Computed values

* HfPt5Al (P4/mmm), neutral Hf-on-Al antisite, 28-atom cell: r2SCAN+SOC electronic DOS in a window of about ±0.4 eV centered on the Fermi energy 0.293 states/eV per atom
* ScFeSi (P4/nmm): r2SCAN theoretical energy gap 0.00 eV